DFT results

r2SCAN gives C interstitial at the asymmetric Σ75 (3 -4 0)/(2 -11 10) grain boundary in bcc Mo (52.2°) (MLIP stability rank 26/140 (rank 1 most stable), solute coverage 0.67 atoms/nm²) a d_min(C-Mo) of 2.02 Å, a Bader charge on the carbon solute of -1.57 e and a Voronoi volume of the C solute of 9.8 Å3.